the ruthenium–gold neutral-atom pair in isolation (lab energies for Au on stationary Ru, classical scattering off the repulsive wall of the lowest electronic state found) was studied in scalar-relativistic r²SCAN (remark: not checked against measurements), where its nuclear stopping cross section at 295 eV equals 688 eV Å², its nuclear stopping cross section at 885 eV equals 1360 eV Å², its nuclear stopping cross section at 2949 eV equals 2700 eV Å² and its nuclear stopping cross section at 8846 eV equals 4580 eV Å². The etch step *TiCl3 + *Cl → TiCl4(g) (the Ti is an adatom, and takes Cl from the terrace) on Ti(0001) with 5.1 Cl/nm² on the terrace (1.19 nm² slab cell) was studied in r²SCAN+rVV10 (remark: not checked against measurements; r2SCAN+rVV10's magnetism here may be an artefact), where its reaction energy including product desorption equals 5.52 eV, its reaction energy to the adsorbed products, before desorption equals 0.29 eV and its energy of the desorbed gaseous product relative to its adsorbed state equals 5.23 eV. Interstitial O in YAl3N4 (space group Cm) (an ordered alloy, in the growth that favours it most, with chemical potentials relative to the elements of -4.53 eV for O) was studied in r²SCAN with HSE06 band edges (remark: a lower state may be missing; the host itself is unstable; the chemical potentials are unsure; not checked against measurements), where its defect formation energy ΔH_D,q (q = 0, E_F = E_V) equals 3.33 eV, its defect formation energy ΔH_D,q (q = -1, E_F = E_V) equals 5.69 eV and its defect formation energy ΔH_D,q (q = -2, E_F = E_V) equals 7.81 eV. The band of the Si-H stretch of SiH bonded to three Si (3 modes per cell) at the reacting site before the step Si-H* + Hf(NEtMe)4 → Si-Hf(NEtMe)3* + HNEtMe on H-saturated Si(100)-2×1 (two H per dimer, one on each Si) (1.2 nm² per periodic cell) was studied in GGA-PBEsol, where its avg. bond length (stretching bonds) equals 1.506 Å. Within GGA-PBEsol, polar orthorhombic (Pca21) ZrO2 with Al on 3.12% of the cation sites, Ga on 3.12% of the cation sites and compensating vacancies on 1.56% of the O sites (stress-free, one quasi-random Zr30AlGaO63 cell, single domain, axis 1 the long one and 3 along the polarization as counted from fluorite) (remark: not checked against measurements) is found to have a piezo coefficient d31 of -4.5 pm/V, a piezo coefficient d32 of -3.9 pm/V, a piezo coefficient d15 of -8.2 pm/V and a piezo coefficient d24 of 21.0 pm/V. The reaction Ge2H6(g) + Cl* → GeH3* + GeH3Cl(g) (exchange with a surface group; the two bonds swap partners) at a surface Ge atom next to Si on chlorine-passivated silicon (001) surface with 2×1 periodicity (in-plane supercell area 2.36 nm²) was studied in transition-state theory on RPBE//r²SCAN+rVV10 (remark: not checked against measurements; a lower path may exist), where its log rate (base 10, s⁻¹ per free site) with the gas at 1 Torr as the initial state, at 400 °C equals -21.8, its log rate (base 10, s⁻¹ per free site) with the gas at 1 Torr as the initial state, at 600 °C equals -16.5, its log rate (base 10, s⁻¹ per free site) with the gas at 1 Torr as the initial state, at 800 °C equals -13.1 and its log rate (base 10, s⁻¹ per free site) with the gas at 1 Torr as the initial state, at 1000 °C equals -10.7. cyclo[C(CHCH3)CHCHCHCH] adsorbed on Rh(111) was studied in rev-vdW-DF2, where its change in zero-point energy upon adsorption equals 0 eV, its net charge of the adsorbed species by Bader analysis equals -0.17 e, its ΔΦ upon adsorption (1 adsorbate per 1.01 nm²) equals -1.07 eV and its highest harmonic vibrational frequency of the adsorbate equals 3096 cm-1. Within optB88-vdW//rev-vdW-DF2, Ru(dmbd)(CO)3 adsorbed on Al-terminated RuAl(100) precovered with 4.3 C2H5 per nm² (1.61 nm² cell, dmbd: 2,3-dimethylbutadiene) (remark: the same calculation in rev-vdW-DF2 missed its lab check on clean surfaces; it binds differently on the clean surface) is found to have an adsorption energy difference from the bare surface (positive if weaker) of 0.63 eV.